Calculated properties

When Ti0.47Zr0.27Ni0.26 glass is calculated with DFT (r2SCAN) (remark: a learned potential made the glass; this method failed its lab check), the total thermal conductivity k (100 K) is 1.89 W m-1 K-1, the total thermal conductivity k (150 K) is 2.66 W m-1 K-1, the total thermal conductivity k (200 K) is 3.39 W m-1 K-1, the total thermal conductivity k (250 K) is 4.11 W m-1 K-1, the total thermal conductivity k (400 K) is 6.26 W m-1 K-1 and the total thermal conductivity k (500 K) is 7.72 W m-1 K-1.